Calculated properties

monoclinic ordered TiGe0.25Si0.75 (P21/m, no. 11), for T = 300 K by r²SCAN -> median heat-carrier MFP 73 nm, median speed of heat-carrying phonons 4.0 km s⁻¹, median lifetime of the phonons responsible for heat conduction 16 ps
orthorhombic RbLiHfS3 (Cmcm, no. 63), for T = 600 K by r²SCAN -> median heat-carrier MFP 9.1 nm, median speed of heat-carrying phonons 2.2 km s⁻¹, median lifetime of the phonons responsible for heat conduction 4.8 ps
tetragonal CrSnAsO6 (P42nm, no. 102), for T = 600 K by r²SCAN+U -> median heat-carrier MFP 42 nm, median speed of heat-carrying phonons 4.2 km s⁻¹, median lifetime of the phonons responsible for heat conduction 8.6 ps
orthorhombic LiH2AsO4 (Pna21, no. 33), for T = 300 K by r²SCAN -> median heat-carrier MFP 27 nm, median speed of heat-carrying phonons 2.4 km s⁻¹, median lifetime of the phonons responsible for heat conduction 12 ps
tetragonal BaLa4Cu4FeO13 (P4/m, no. 83), for T = 300 K by r²SCAN+U -> median heat-carrier MFP 13 nm, median speed of heat-carrying phonons 2.8 km s⁻¹, median lifetime of the phonons responsible for heat conduction 5.3 ps
orthorhombic ZnGa2O4 (Imma, no. 74), for T = 300 K by r²SCAN -> median heat-carrier MFP 190 nm, median speed of heat-carrying phonons 4.0 km s⁻¹, median lifetime of the phonons responsible for heat conduction 39 ps
tetragonal CaSnO2S (P4mm, no. 99), for T = 600 K by r²SCAN -> median heat-carrier MFP 19 nm, median speed of heat-carrying phonons 3.1 km s⁻¹, median lifetime of the phonons responsible for heat conduction 5.6 ps
inverse Heusler Fe2CoGe, for T = 600 K by r²SCAN -> median heat-carrier MFP 6.5 nm, median speed of heat-carrying phonons 2.7 km s⁻¹, median lifetime of the phonons responsible for heat conduction 2.2 ps
orthorhombic RbAlF4 (Pmmn, no. 59), for T = 300 K by r²SCAN -> median heat-carrier MFP 2.5 nm, median speed of heat-carrying phonons 2.6 km s⁻¹, median lifetime of the phonons responsible for heat conduction 0.89 ps
tetragonal K2SrP4O12 (I-4, no. 82), for T = 600 K by r²SCAN -> median heat-carrier MFP 4.1 nm, median speed of heat-carrying phonons 2.6 km s⁻¹, median lifetime of the phonons responsible for heat conduction 1.4 ps
cubic PdIn6Ga2O8 (Fm-3m, no. 225), for T = 600 K by r²SCAN -> median heat-carrier MFP 42 nm, median speed of heat-carrying phonons 3.1 km s⁻¹, median lifetime of the phonons responsible for heat conduction 15 ps
cubic CaCu3Ga2Sb2O12 (Pn-3, no. 201), for T = 300 K by r²SCAN -> median heat-carrier MFP 58 nm, median speed of heat-carrying phonons 3.8 km s⁻¹, median lifetime of the phonons responsible for heat conduction 12 ps
orthorhombic Ni3(BO3)2 (Pnnm, no. 58), for T = 300 K by r²SCAN+U -> median heat-carrier MFP 52 nm, median speed of heat-carrying phonons 3.9 km s⁻¹, median lifetime of the phonons responsible for heat conduction 12 ps
tetragonal SiSe2 (I-42d, no. 122), for T = 300 K by r²SCAN+rVV10 -> median heat-carrier MFP 36 nm, median speed of heat-carrying phonons 1.8 km s⁻¹, median lifetime of the phonons responsible for heat conduction 19 ps
monoclinic Ge2SiSe4 (P21/c, no. 14), for T = 300 K by r²SCAN+rVV10 -> median heat-carrier MFP 21 nm, median speed of heat-carrying phonons 1.6 km s⁻¹, median lifetime of the phonons responsible for heat conduction 11 ps
tetragonal Ba2HfSe2S2 (I4/mmm, no. 139), for T = 300 K by r²SCAN+rVV10 -> median heat-carrier MFP 13 nm, median speed of heat-carrying phonons 2.2 km s⁻¹, median lifetime of the phonons responsible for heat conduction 7.7 ps
trigonal BaPdWO6 (P312, no. 149), for T = 600 K by r²SCAN -> median heat-carrier MFP 7.6 nm, median speed of heat-carrying phonons 2.3 km s⁻¹, median lifetime of the phonons responsible for heat conduction 3.5 ps
trigonal BaRuTeO6 (P312, no. 149), for T = 300 K by r²SCAN -> median heat-carrier MFP 23 nm, median speed of heat-carrying phonons 2.5 km s⁻¹, median lifetime of the phonons responsible for heat conduction 11 ps
triclinic TmWO4Cl (P-1, no. 2), for T = 300 K by r²SCAN -> median heat-carrier MFP 22 nm, median speed of heat-carrying phonons 2.2 km s⁻¹, median lifetime of the phonons responsible for heat conduction 8.9 ps
tetragonal LiMnVF6 (P42nm, no. 102), for T = 300 K by r²SCAN+U -> median heat-carrier MFP 9.5 nm, median speed of heat-carrying phonons 2.6 km s⁻¹, median lifetime of the phonons responsible for heat conduction 3.1 ps
monoclinic AgCuSb2Se4 (C2, no. 5), for T = 300 K by r²SCAN+rVV10 -> median heat-carrier MFP 11 nm, median speed of heat-carrying phonons 1.4 km s⁻¹, median lifetime of the phonons responsible for heat conduction 6.5 ps
orthorhombic Fe2ZrO5 (Cmcm, no. 63), for T = 600 K by r²SCAN+U -> median heat-carrier MFP 27 nm, median speed of heat-carrying phonons 3.3 km s⁻¹, median lifetime of the phonons responsible for heat conduction 6.4 ps
triclinic NaNd(SO4)2 (P-1, no. 2), for T = 300 K by r²SCAN -> median heat-carrier MFP 13 nm, median speed of heat-carrying phonons 2.6 km s⁻¹, median lifetime of the phonons responsible for heat conduction 4.2 ps
AgWSbO6 (P-31c), at 300 K by r²SCAN -> median heat-carrier MFP 8.4 nm, median speed of heat-carrying phonons 2.2 km s⁻¹, median lifetime of the phonons responsible for heat conduction 5.4 ps